The reaction O-H* + MoCl5 → O-MoCl4* + HCl on amorphous TiO2 with 4.1 OH per nm² (1.46 nm² cell) was studied in r²SCAN+rVV10 (remark: not checked against measurements; one patch of a glass that a learned potential made), where its reaction energy from the separated reactants to the adsorbed products equals -1.82 eV, its ΔEr for non-interacting reactants going to non-interacting products equals -1.39 eV and its ΔE_des (gaseous product) equals 0.44 eV. The reaction [CH3O3S]* + HfCp(NMe2)3 → NMe2* + [CH3O3S]Hf(C5H5)(NMe2)2 (HfCp(NMe2)3 = (cyclopentadienyl)tris(dimethylamido)hafnium) at a full inhibitor layer of methanesulfonic acid (bound by MeSO3H + NH2* → CH3SO3* + NH3; 3.4 per nm²), less one molecule per cell, on amorphous Si3N4 surface with 4.3 NH2 nm⁻² and 4.3 NH nm⁻² (1.16 nm² periodic slab model) was studied in ωB97M-V//r²SCAN+rVV10 (remark: not checked against measurements; its edge-sharing tetrahedra may be unusually reactive; one patch of a glass that a learned potential made; the slab has a lower form), where its reaction energy from the separated reactants to the adsorbed products equals -1.25 eV and its ΔEr for non-interacting reactants going to non-interacting products equals -0.50 eV. Within rev-vdW-DF2//r²SCAN+rVV10, the reaction Ge-H* + Ru(tmm)(CO)3 → Ge-Ru(CO)3(tmm·H)* (Ru(tmm)(CO)3 = tricarbonyl(trimethylenemethane)ruthenium) on Si0.5Ge0.5(100)-(2×1), with one H on each dimer atom (1.22 nm² cell) (remark: not checked against measurements; one random arrangement of the alloy) is found to have a reaction energy from the separated reactants to the adsorbed products of -1.02 eV. adsorbed NH3 + adsorbed O → adsorbed NH2 + adsorbed OH on Si-terminated tetragonal MoSi2(112) was studied in rev-vdW-DF2 (remark: not checked against measurements), where its reaction energy at infinite separation of the adsorbed species equals -0.51 eV. Within rev-vdW-DF2, the splitting of Ti(C2H5)I3* into TiI3* and C2H5* on the Al3Ti(110) surface with aluminum as the outermost layer (remark: this method puts whole depositions too far uphill) is found to have a reaction energy at infinite separation of the adsorbed species of 0.06 eV. Within optB88-vdW//rev-vdW-DF2, the reaction N2H4* + O* → NH2NH* + OH* on Mo(110) precovered with 10.7 O per nm² (1.12 nm² cell) (remark: not checked against measurements; the layer has a lower arrangement that the search missed) is found to have a reaction energy at infinite separation of the adsorbed species of -0.25 eV. Within optB88-vdW//rev-vdW-DF2, the reaction CCHC* → CHC* + C* on Ru(10-11) (remark: not checked against measurements) is found to have a reaction energy at infinite separation of the adsorbed species of -0.78 eV. The reaction O-H* + Hf(OiPr)4 → O-Hf(OiPr)3* + iPrOH (Hf(OiPr)4 = tetraisopropoxohafnium) on Cu2O(100) with 5.6 bridging OH per 100 Å² (model for the native oxide on copper) (1.43 nm² periodic slab model) was studied in rev-vdW-DF2//r²SCAN+rVV10 (remark: not checked against measurements), where its reaction energy from the separated reactants to the adsorbed products equals -1.53 eV, its ΔEr for non-interacting reactants going to non-interacting products equals -0.89 eV and its ΔE_des (gaseous product) equals 0.63 eV. the PtSi(011) surface step from SiH4* + Cl* to SiH3* + HCl* (terminating layer Si, crystal axes b < a < c) was studied in RPBE//rev-vdW-DF2 (remark: not checked against measurements), where its reaction energy at infinite separation of the adsorbed species equals 0.62 eV. Within r²SCAN+rVV10//rev-vdW-DF2, CHNH2* dissociation into NH2* and CH* on Ir(111) (remark: not checked against measurements) is found to have a reaction energy at infinite separation of the adsorbed species of -0.38 eV. the reaction Mo(HN(CH3)2)(N(CH3)2)2(NH)* → Mo(N(CH3)2)2(NH)* + HN(CH3)2* on Mo/N-terminated β-Mo2N(001) was studied in RPBE//rev-vdW-DF2 (remark: this method puts whole depositions too far uphill), where its reaction energy at infinite separation of the adsorbed species equals -0.25 eV. Within ωB97M-V//r²SCAN+rVV10 with a CCSD(T) cluster correction, the reaction O-H* + SiMe3(NEt2) → O-SiMe3* + HNEt2 (SiMe3(NEt2) = (diethylamino)trimethylsilane) on amorphous SiO2 film surface with an areal OH density of 4.1/nm² (1.45 nm² periodic slab model) (remark: not checked against measurements; one patch of a glass that a learned potential made; the reference surface relaxed to a lower form; the slab has a lower form) is found to have a reaction energy from the separated reactants to the adsorbed products of -1.61 eV, a ΔEr for non-interacting reactants going to non-interacting products of -1.00 eV and a ΔE_des (gaseous product) of 0.61 eV. The reaction O-H* + AlMe3 → O-AlMe2* + CH4 (AlMe3 = trimethylaluminium) at a full inhibitor layer of acetic acid (bound by AcOH + OH* → C2H3O2* + H2O; 5.4 per nm²) on amorphous Al2O3 film surface with an areal OH density of 7.2/nm² (1.11 nm² periodic slab model) was studied in r²SCAN+rVV10 (remark: not checked against measurements; one patch of a glass that a learned potential made; the reference layer relaxed to a lower form; the slab has a lower form), where its reaction energy from the separated reactants to the adsorbed products equals -0.52 eV and its ΔEr for non-interacting reactants going to non-interacting products equals -1.99 eV. Within r²SCAN+rVV10//rev-vdW-DF2, the elementary step BHCl2* + * → BHCl* + Cl* on W(110) (remark: not checked against measurements) is found to have a reaction energy at infinite separation of the adsorbed species of -1.04 eV. the reaction Al(C2H5)3I* + TiI3* → Al(C2H5)2I* + Ti(C2H5)I3* on Al-terminated γ-TiAl(110) was studied in r²SCAN+rVV10//rev-vdW-DF2 (remark: this method puts whole depositions too far uphill; the slab's lower magnetic state isn't used), where its reaction energy at infinite separation of the adsorbed species equals -0.68 eV. Within optB88-vdW//rev-vdW-DF2, the reaction CH3NC* → CH2NC* + H* on Al/Rh-terminated RhAl(110) (remark: not checked against measurements) is found to have a reaction energy at infinite separation of the adsorbed species of 0.71 eV.